## reactant complex of the gas-phase oxidative addition Rh(MeCp) + SiHCl3 → RhH(SiCl3)(MeCp), S = 1
PBE0-D3(BJ)//ωB97X-D3(BJ) results
remark: not checked against measurements
enthalpy relative to the separated reactants at 298 K: -77.5 kJ/mol

## the product complex of the gas-phase protolysis Sn(N(CH3)2)4 + CH3OH → Sn(N(CH3)2)3(CH3O) + HN(CH3)2, singlet
ωB97M-V//ωB97X-D3(BJ) results
remark: not checked against measurements
enthalpy relative to the separated reactants at 298 K: -70.3 kJ/mol

## the reactant complex of the gas-phase insertion WH2Cp2 + SiF2 → WH(SiHF2)Cp2, singlet
PW6B95-D3(BJ)//ωB97X-D3(BJ) results
remark: not checked against measurements
enthalpy relative to the separated reactants at 298 K: -59.8 kJ/mol

## ligand-exchange intermediate for NiCl₂(g) + SiH₂Cl₂(g) → NiHCl(g) + SiHCl₃(g), triplet PES, product bonds already made and reactant bonds still in place
ωB97M-V//ωB97X-D3(BJ) (ωB97X-V for some structures) results
remark: not checked against measurements
enthalpy relative to the separated reactants at 298 K: 24.5 kJ/mol

## complex of Ta(CH₃O)₄(SiH₃) with SiH₃OCH₃ resulting from gas-phase silyl group transfer between Ta(CH₃O)₅ and Si₂H₆, total electron spin 0
r²SCAN-D4//ωB97X-D3(BJ) results
remark: not checked against measurements
enthalpy relative to the separated reactants at 298 K: 6.3 kJ/mol

## entrance-channel complex of the protolysis Ta(CH₃)₃Cl₂(g) + CH₃C(O)OH(g) → Ta(CH₃C(O)O)(CH₃)₂Cl₂(g) + CH₄(g), total electron spin 0
PW6B95-D3(BJ)//ωB97X-D3(BJ) results
remark: not checked against measurements
enthalpy relative to the separated reactants at 298 K: -37.8 kJ/mol

## reactant complex of the gas-phase protolysis WH2Cp2 + HBr → WH2CpBr + CpH, total electron spin 0
ωB97M-V//ωB97X-D3(BJ) results
remark: not checked against measurements
enthalpy relative to the separated reactants at 298 K: -33.5 kJ/mol

## reactant complex of the gas-phase ligand exchange Ir(acac)3 + BH3 → IrH(acac)2 + BH2OC(CH3)(CHC(CH3)(O)), singlet; acac: acetylacetonate
r²SCAN-D4//ωB97X-D3(BJ) results
remark: not checked against measurements
enthalpy relative to the separated reactants at 298 K: -60.5 kJ/mol

## reactant complex of the gas-phase ligand exchange Cu(acac)2 + SiH(CH3)3 → CuH(acac) + Si(CH3)3(OC(CH3)(CHC(CH3)(O))), doublet; acac: acetylacetonate
PW6B95-D3(BJ)//ωB97X-D3(BJ) results
remark: not checked against measurements
enthalpy relative to the separated reactants at 298 K: -24.2 kJ/mol

## pre-reaction complex of the gas-phase protolysis Ta(CH₃)₃Cl₂ + CH₃CH₂OH → Ta(CH₃CH₂O)(CH₃)₃Cl + HCl, total electron spin 0
PW6B95-D3(BJ)//ωB97X-D3(BJ) results
remark: not checked against measurements
enthalpy relative to the separated reactants at 298 K: -31.0 kJ/mol

## post-reactive complex for Nb(CH₃)₂Cl₃ + Al(CH₃)₃ → Nb(CH₃)₃Cl₂ + Al(CH₃)₂Cl (ligand exchange, gas phase), total electron spin 0
PW6B95-D3(BJ)//ωB97X-D3(BJ) results
remark: not checked against measurements
enthalpy relative to the separated reactants at 298 K: -82.0 kJ/mol

## product complex of the gas-phase ligand exchange Hf(N(CH3)2)4 + SiH2I2 → Hf(N(CH3)2)3I + SiH2IN(CH3)2, total electron spin 0
r²SCAN-D4//ωB97X-D3(BJ) results
remark: not checked against measurements
enthalpy relative to the separated reactants at 298 K: -133.6 kJ/mol

## the reactant complex of the gas-phase protolysis Ta(CH3)2(NH2)Cl2 + NH3 → Ta(CH3)(NH2)2Cl2 + CH4, singlet
ωB97M-V//ωB97X-D3(BJ) results
remark: not checked against measurements
enthalpy relative to the separated reactants at 298 K: -67.3 kJ/mol

## post-reactive complex for NiCl₂ + Ga(CH₃)₃ → Ni(CH₃)Cl + Ga(CH₃)₂Cl (ligand exchange, gas phase), S = 1
r²SCAN-D4//ωB97X-D3(BJ) results
remark: not checked against measurements
enthalpy relative to the separated reactants at 298 K: -130.7 kJ/mol

## pre-reaction complex of the gas-phase protolysis Sn(CH₃O)₂(CH₃)₂ + CH₃OH → Sn(CH₃O)₃(CH₃) + CH₄, total electron spin 0
PBE0-D3(BJ)//ωB97X-D3(BJ) results
remark: not checked against measurements
enthalpy relative to the separated reactants at 298 K: -36.2 kJ/mol

## the reactant complex of the gas-phase oxygen transfer NbHCp2 + N2O → NbH(O)Cp2 + N2, triplet
PW6B95-D3(BJ)//ωB97X-D3(BJ) results
remark: not checked against measurements
enthalpy relative to the separated reactants at 298 K: -31.3 kJ/mol

## product complex of the gas-phase ligand exchange Cu(iPr-amd) + TiCl4 → CuCl + Ti(iPr-amd)Cl3, singlet; iPr-amd: N,N'-diisopropylacetamidinate
PBE0-D3(BJ)//ωB97X-D3(BJ) results
remark: not checked against measurements
enthalpy relative to the separated reactants at 298 K: -235.7 kJ/mol

## precursor complex of the gas-phase O-atom transfer Mo(CH₂CHCHCH₂)₂ + N₂O → MoO(CH₂CHCHCH₂)₂ + N₂, S = 1
PBE0-D3(BJ)//ωB97X-D3(BJ) results
remark: not checked against measurements
enthalpy relative to the separated reactants at 298 K: -20.4 kJ/mol

## post-reaction complex of the gas-phase protolysis NbH₃Cl₂ + H₂ → NbH₄Cl + HCl, total electron spin 0
PW6B95-D3(BJ)//ωB97X-D3(BJ) results
remark: not checked against measurements
enthalpy relative to the separated reactants at 298 K: 154.4 kJ/mol

## reactant complex of the gas-phase protolysis Cu(iPr-amd) + (CH3)2NNH2 → Cu(CH3N(CH3)NH) + HiPr-amd, singlet; HiPr-amd: N,N'-diisopropylacetamidine, iPr-amd: N,N'-diisopropylacetamidinate
PW6B95-D3(BJ)//ωB97X-D3(BJ) results
remark: not checked against measurements
enthalpy relative to the separated reactants at 298 K: -123.4 kJ/mol

## an intermediate of the gas-phase ligand exchange YCl3 + AlI3 → YCl2I + AlClI2, singlet, with both the old and the new bonds
r²SCAN-D4//ωB97X-D3(BJ) results
remark: not checked against measurements
enthalpy relative to the separated reactants at 298 K: -150.0 kJ/mol

## entrance-channel complex for gas-phase formation of Pt(SiCl₂CH₃)(CH₃)(CO)₂ from Pt(CH₃)₂(CO)₂ and SiCl₂ by insertion, total electron spin 0
r²SCAN-D4//ωB97X-D3(BJ) results
remark: not checked against measurements
enthalpy relative to the separated reactants at 298 K: -60.3 kJ/mol

## reactant complex of the gas-phase ligand exchange MoO2F2 + Al(N(CH3)2)3 → MoO2(N(CH3)2)F + Al(N(CH3)2)2F, total electron spin 0
r²SCAN-D4//ωB97X-D3(BJ) results
remark: not checked against measurements
enthalpy relative to the separated reactants at 298 K: -163.4 kJ/mol

## entrance-channel complex for gas-phase formation of CH₃SiH(CH₃)SiHClCH₃ from SiH(CH₃)₃ and SiHCl by insertion, total electron spin 0
PBE0-D3(BJ)//ωB97X-D3(BJ) results
remark: not checked against measurements
enthalpy relative to the separated reactants at 298 K: -56.8 kJ/mol